According to r2SCAN+rVV10, MoF6 adsorbed on bare TiC(100) slab (surface cell area 1.21 nm²) has a nearest-neighbour distance from the molecule's Mo to surface C of 2.01 Å, a nearest-neighbour distance from the molecule's F to surface Ti of 2.01 Å, a largest relative Mo–F bond length change (elongation) in the adsorbed molecule of 12 % and an adsorbate net charge from Bader analysis of -1.15 e.